crystal	symmetry	system	method	remark	density of states within about 0.2 eV of the Fermi energy [states/eV per atom]
monoclinic Nb2Ni7	C2/m	(001)-oriented surface, 11.7 Å thick	rMS-RPBEl	-	0.899
hexagonal Mn2IrN	P-6m2	-	hybrid DFT (HSE06)	doubtful: a missing or small moment may come from starting with too little spin, or none	0.704